First-principles data

monoclinic C7H4Ag3O5P (space group #14)
functional: r2SCAN + spin-orbit coupling
spin splitting of the valence band: 0.00 meV
linear spin-splitting coefficient for holes: 0.00 eV Å
conduction-band spin splitting: 0.00 meV
SOC-induced spin-splitting parameter α (conduction band): 0.00 eV Å